DFT results

NH₂NH adsorbed on the Mo(110) surface precovered with 5.3 × 10^14 I atoms/cm², periodic surface cell of 1.12 square nanometres; rev-vdW-DF2; shortest bond from adsorbate N to surface Mo: 2.14 Å; N-H bond length within the adsorbate: 1.03 Å; N-N bond length within the adsorbate: 1.45 Å